First-principles data

compound  symmetry  method  shear modulus μ [GPa]  elastic modulus [GPa]
TaSbAs  No. 12  r²SCAN  82  199
CoPd7Ga4  No. 6  LDA  61  165
LiAlB4C4  No. 64  r²SCAN  113  275
YIr2In  No. 225  r²SCAN  68  180
SrLa2SnTe2  No. 164  r²SCAN  27  66
Ti3OsIr  No. 99  PBEsol  113  290
NiPd2  No. 164  r²SCAN  69  184
ReRuOsIr  No. 38  r²SCAN  245  608
Bi5Mn7O18  No. 2  r²SCAN  55  144
Mn2Pt  No. 65  r²SCAN  75  192
Hf2V3FeC2  No. 99  r²SCAN  123  301
Zn2WO4  No. 20  r²SCAN+U  59  158
Mn3MoN4  No. 121  r²SCAN  51  136
Mg2NbN3  No. 87  r²SCAN  41  108
Ca2MnAl3  P63/mmc  r²SCAN  51  118
Ta4C3  P4122  r²SCAN  157  394